Calculated properties

| Compound | Space group | Case | Theory | Remark | Result |
|---|---|---|---|---|---|
| tetragonal Os2Al3 | I4/mmm | freestanding 1.42-nm-thick (001)-oriented thin film, 10 atomic layers thick, terminated on each side by Al 1.26 Å above the next Os plane before relaxation, current in the [110] direction at 300 K | PBEsol on rescaled r2SCAN geometries | not checked against measurements | ballistic electrical conductance per unit width with a rigid -0.2 eV shift of the Fermi level 12.7 G₀/nm; ballistic electrical conductance per unit width with a rigid -0.1 eV shift of the Fermi level 10.4 G₀/nm; ballistic electrical conductance per unit width with a rigid +0.1 eV shift of the Fermi level 8.47 G₀/nm; ballistic electrical conductance per unit width with a rigid +0.2 eV shift of the Fermi level 7.76 G₀/nm |
| trigonal Ni2Al3 | P-3m1 | freestanding 0.76-nm-thick (10-10)-oriented thin film, thickness 7 atomic layers, two Al-terminated surfaces, T = 300 K, I ∥ [1-210] | PBEsol on rescaled r2SCAN geometries | not checked against measurements | ballistic electrical conductance per unit width with a rigid -0.2 eV shift of the Fermi level 4.11 G₀/nm; ballistic electrical conductance per unit width with a rigid -0.1 eV shift of the Fermi level 4.21 G₀/nm; ballistic electrical conductance per unit width with a rigid +0.1 eV shift of the Fermi level 4.79 G₀/nm; ballistic electrical conductance per unit width with a rigid +0.2 eV shift of the Fermi level 5.36 G₀/nm |
| RhAl | Pm-3m | free-standing 0.43 nm thick (111) film, 5 atomic layers, both faces Al-terminated, 300 K, current along [1-21] | DFT-r2SCAN | not checked against measurements | conductance per unit width in the ballistic limit 3.23 G₀/nm; ballistic conductance per unit area 0.583 ×10¹⁵ S/m²; per-area ballistic conductance ratio (G/A)/(G/A)_bulk 1.37; σ/σ_bulk in the constant relaxation time approximation with τ = τ_bulk 0.850 |
| hexagonal WC | P-6m2 | freestanding 0.71-nm-thick (0001)-oriented thin film, 5 atomic layers, W-terminated on both sides, ordered O adlayer of 6.8 atoms/nm² on the top surface, T = 300 K, transport along [11-20] | DFT-r2SCAN | not checked against measurements | ballistic electrical conductance per unit width with a rigid -0.2 eV shift of the Fermi level 5.13 G₀/nm; ballistic electrical conductance per unit width with a rigid -0.1 eV shift of the Fermi level 4.54 G₀/nm; ballistic electrical conductance per unit width with a rigid +0.1 eV shift of the Fermi level 3.81 G₀/nm; ballistic electrical conductance per unit width with a rigid +0.2 eV shift of the Fermi level 3.66 G₀/nm |
| cubic CoSi | P213 | freestanding 0.62-nm-thick (110)-oriented thin film, 12-layer slab, both surfaces Si-terminated, cut 0.58 Å above the underlying Co/Si layer, 3.7 O atoms/nm² ordered on the upper surface only, T = 300 K, transport along [1-10] | RPBE on rescaled r2SCAN geometries | not checked against measurements; functionals differ widely on its moments | conductance per unit width in the ballistic limit 2.68 G₀/nm; ballistic conductance per unit area 0.329 ×10¹⁵ S/m²; per-area ballistic conductance ratio (G/A)/(G/A)_bulk 4.37; σ/σ_bulk in the constant relaxation time approximation with τ = τ_bulk 5.25; relative contribution of the majority spin channel to the total ballistic conductance 69 %; fraction of the adsorbate-free film's ballistic conductance along the same lattice direction 0.966 |
| ScAl | Pm-3m | free-standing 1.18 nm thick (100) film, 7 atomic layers, both faces Al-terminated, 300 K, current along [010] | RPBE on rescaled r2SCAN geometries | not checked against measurements | conductance per unit width in the ballistic limit 5.55 G₀/nm; ballistic conductance per unit area 0.360 ×10¹⁵ S/m²; per-area ballistic conductance ratio (G/A)/(G/A)_bulk 0.949; σ/σ_bulk in the constant relaxation time approximation with τ = τ_bulk 1.09 |
| tetragonal CuAl2 | I4/mcm | freestanding 0.8-nm-thick (100)-oriented thin film, [001] transport at 300 K, 8-atomic-layer slab with two Al-terminated surfaces, each cleaved 1.09 Å above the underlying Al layer, top side carrying an ordered Cl adlayer of 3.5 × 10¹⁴ atoms/cm² | DFT-r2SCAN | not checked against measurements | ballistic electrical conductance per unit width with a rigid -0.2 eV shift of the Fermi level 7.72 G₀/nm; ballistic electrical conductance per unit width with a rigid -0.1 eV shift of the Fermi level 7.34 G₀/nm; ballistic electrical conductance per unit width with a rigid +0.1 eV shift of the Fermi level 7.14 G₀/nm; ballistic electrical conductance per unit width with a rigid +0.2 eV shift of the Fermi level 6.75 G₀/nm |
| cubic Rh | Fm-3m | freestanding 2.96-nm-thick (110)-oriented thin film, 22-monolayer film, J ∥ [1-10], 300 K | PBEsol + non-self-consistent spin-orbit coupling on rescaled r2SCAN geometries | not checked against measurements; functionals differ widely on its moments | conductance per unit width in the ballistic limit 62.3 G₀/nm; ballistic conductance per unit area 1.64 ×10¹⁵ S/m²; per-area ballistic conductance ratio (G/A)/(G/A)_bulk 0.719; σ/σ_bulk in the constant relaxation time approximation with τ = τ_bulk 0.559 |